When tetragonal Ti2HfN3 [I4/mmm] (+2.25% (001) biaxial strain) is calculated with PET-MAD-S 1.6 (machine-learned potential), the energy relative to the unstrained cell is 18.25 meV/atom and the mean in-plane stress, positive in tension is 11.84 GPa.
When TaNb2MoCo8 [R3m] (+1% biaxial strain in the (0001) plane) is calculated with MACE-MPA-0 (machine-learned potential), the energy relative to the unstrained cell is 2.657 meV/atom and the mean in-plane stress, positive in tension is 3.351 GPa.
We ran rigid-ion Morse (force field) on tetragonal ZrO2 [P42/nmc] (-1.2% uniaxial strain parallel to [001]) (remark: doubtful: this method may have relaxed the cell to another structure than the given one) and found that its energy relative to the unstrained cell is 3.210 meV/atom and its uniaxial stress, positive in tension is -7.815 GPa.
We ran GGA-PBE on monoclinic Zn4SbB3O10 [Cm] (+1% uniaxial strain parallel to [100]) and found that its energy relative to the unstrained cell is 0.441 meV/atom and its uniaxial stress, positive in tension is 1.334 GPa.
We ran GGA-PBE on Hf3SnO8 [Pmm2] (+2% uniaxial strain along [100]) and found that its energy relative to the unstrained cell is 2.323 meV/atom and its uniaxial stress, positive in tension is 3.334 GPa.
When HfZr3O8 [P-4m2] (-3% uniaxial strain along [110], other dimensions held) is calculated with GGA-PBEsol, the energy relative to the unstrained cell is 15.86 meV/atom and the uniaxial stress, positive in tension is -15.37 GPa.
We ran GGA-PBEsol on hexagonal ordered Ge1.5Si1.5N4 [P-6] (-1.6% (0001) biaxial strain) and found that its energy relative to the unstrained cell is 8.734 meV/atom and its mean in-plane stress, positive in tension is -7.597 GPa.
When orthorhombic Mo2W5 [Fmmm] (+3% equibiaxial strain in (001), other strain components zero) is calculated with EAM (force field), the energy relative to the unstrained cell is 56.78 meV/atom and the mean in-plane stress, positive in tension is 17.77 GPa.
When spinel MoNa2O4 (-1% uniaxial strain parallel to [001]) is calculated with LAK, the energy relative to the unstrained cell is 0.467 meV/atom and the uniaxial stress, positive in tension is -1.229 GPa.
When cubic NiHfSi [F-43m] (+1.5% uniaxial strain parallel to [001]) is calculated with optB86b-vdW, the energy relative to the unstrained cell is 2.390 meV/atom and the uniaxial stress, positive in tension is 3.243 GPa.
When monoclinic ordered Sn0.125Si0.875 [Pm] (-0.75% (100) biaxial strain) is calculated with GFN1-xTB (tight binding), the energy relative to the unstrained cell is 1.391 meV/atom and the mean in-plane stress, positive in tension is -1.294 GPa.
When orthorhombic Sn2Cu3Ag3 [Pmm2] (-0.75% (100) biaxial strain) is calculated with DFT-LDA (remark: doubtful), the energy relative to the unstrained cell is 0.810 meV/atom.
We ran GGA-PBEsol on orthorhombic Nb2HfPb3O9 [Cmmm] (-2.4% (001) biaxial strain) (remark: doubtful) and found that its energy relative to the unstrained cell is 21.21 meV/atom.
When Lu2Si2O7 [Fd-3m] (+0.5% uniaxial strain along [110]) is calculated with MACE-MPA-0 (machine-learned potential), the energy relative to the unstrained cell is 0.216 meV/atom and the uniaxial stress, positive in tension is 1.401 GPa.
We ran GFN1-xTB (tight binding) on orthorhombic VNbTi2N4 [Pmmm] (-3% equibiaxial strain in (001), other strain components zero) and found that its energy relative to the unstrained cell is 29.77 meV/atom and its mean in-plane stress, positive in tension is -21.36 GPa.
When tetragonal NbZr2HfO8 [P-4m2] (-1.5% (110) biaxial strain) is calculated with PET-OMat-S (machine-learned potential), the energy relative to the unstrained cell is 5.833 meV/atom and the mean in-plane stress, positive in tension is -5.743 GPa.
We ran DFT-LDA on a sheet of TaInPCl (+3% biaxial strain in its plane) and found that its energy relative to the unstrained cell is 18.05 meV/atom and its mean in-plane stress, positive in tension is 4.337 N/m.
We ran PET-OMat-S (machine-learned potential) on MgCdZn2O4 [Amm2] (+2.25% shear strain between [001] and [010]) and found that its energy relative to the unstrained cell is 0.469 meV/atom and its shear stress is 0.437 GPa.
We ran GGA-PBE on In4AsN3 [P-43m] (+2.25% uniaxial strain along [111]) and found that its energy relative to the unstrained cell is 3.469 meV/atom and its uniaxial stress, positive in tension is 2.871 GPa.
We ran EAM (force field) on D022 Al3Ta [I4/mmm] (-2% uniaxial strain parallel to [001]) and found that its energy relative to the unstrained cell is 0.880 meV/atom and its uniaxial stress, positive in tension is -0.775 GPa.
When tetragonal ordered Cd0.2Mg0.8O [I-4m2] (-1.6% (001) biaxial strain) is calculated with SCAN, the energy relative to the unstrained cell is 1.946 meV/atom and the mean in-plane stress, positive in tension is -1.513 GPa.
We ran CHGNet 0.3.0+D3(BJ) (machine-learned potential) on defect chalcopyrite Ga2HgSe4 [I-4] (-0.75% uniaxial strain parallel to [001]) and found that its energy relative to the unstrained cell is 0.113 meV/atom and its uniaxial stress, positive in tension is -0.182 GPa.
When ilmenite-type SnMnO3 (-1.5% (0001) biaxial strain) is calculated with rigid-ion Morse (force field), the energy relative to the unstrained cell is 5.345 meV/atom and the mean in-plane stress, positive in tension is -4.759 GPa.
When rhombohedral Al2GaLuO6 [R3] (+2.4% (10-10) biaxial strain) is calculated with CHGNet 0.3.0 (machine-learned potential), the energy relative to the unstrained cell is 9.001 meV/atom and the mean in-plane stress, positive in tension is 5.355 GPa.